{"compound": "AgAu3Sn", "space_group": "C2/c", "system": "neutral Sn vacancy, 30-atom cell", "method": "r2SCAN", "remark": "doubtful: this method may have relaxed the cell to another structure than the given one", "density of electronic states g(E) within roughly 0.4 eV on either side of the Fermi level [states/eV per atom]": 0.296}